First-principles data

Task: estimate the r²SCAN shifted to the HSE06 gap result for La$_2$ScInO$_6$ (P2$_1$/c, no. 14).
Answer: refractive index at long wavelengths 2.03, electronic permittivity 4.11, refractive index at 589 nm 2.06, birefringence at long wavelengths 0.033, birefringence at 589 nm 0.035 and Abbe number 41

Q: What does r2SCAN meta-GGA give for Cu2ZnSiTeS3 (Cm)?
A: The mean Bader basin volume (Cu) is 14.2 Å³, the mean Bader basin volume (Zn) is 14.0 Å³, the mean Bader basin volume (Si) is 8.6 Å³, the mean Bader basin volume (Te) is 33.2 Å³ and the mean Bader basin volume (S) is 24.8 Å³.

Task: estimate the r2SCAN meta-GGA result for ZrTi$_2$Sb (Cmcm, no. 63).
Answer: bulk modulus 117 GPa

Task: estimate the r2SCAN meta-GGA result for Ca$_3$Nd$_2$UN$_6$ (C2/m, no. 12).
Answer: formation energy -1.53 eV per atom

Task: estimate the r2SCAN meta-GGA result for Zr$_3$O$_3$N$_2$ (Cmcm, no. 63).
Answer: mean Bader basin volume (Zr) 10.9 Å³, mean Bader basin volume (O) 16.5 Å³ and mean Bader basin volume (N) 16.2 Å³

Q: What does r2SCAN meta-GGA give for C1b MnAuSb?
A: The states at the Fermi level per eV per atom of its element (Mn 3d) is 0.057, the states at the Fermi level per eV per atom of its element (Au 5d) is 0.015, the states at the Fermi level per eV per atom of its element (Sb 5s) is 0.014 and the states at the Fermi level per eV per atom of its element (Sb 5p) is 0.034.

Task: estimate the r2SCAN meta-GGA result for SrRh$_2$GeP (I4mm, no. 107).
Answer: resistivity times mean free path along worst axis 21.8 ×10⁻¹⁶ Ω m²

Q: What does r²SCAN+U give for BaAlCr2O8 (P1)?
A: The quadrupole coupling size (Al) is 0.330 MHz and the highest NQR line (Al) is 0.095 MHz.

Task: estimate the r2SCAN meta-GGA result for ordered SnTa$_{0.5}$Nb$_{0.5}$Se$_2$ (P$\bar{6}$m2, no. 187).
Answer: field gradient Vzz (Nb) -4.65 ×10²¹ V/m², field gradient's asymmetry (Nb) 0.00, quadrupole coupling size (Nb) 36.0 MHz and highest NQR line (Nb) 6.00 MHz

Q: What does r2SCAN meta-GGA give for AgMnOSe (P4/nmm, no. 129)?
A: The formation energy is -0.94 eV per atom.

Task: estimate the r2SCAN meta-GGA result for DyPdSb (P6$_3$mc, no. 186).
Answer: mean Bader charge (Dy) 1.62 e, mean Bader charge (Pd) -0.89 e and mean Bader charge (Sb) -0.73 e

Q: What does r2SCAN meta-GGA give for Y$_2$AgSn (P2$_1$/m, no. 11)?
A: The calculated band gap is 0.00 eV.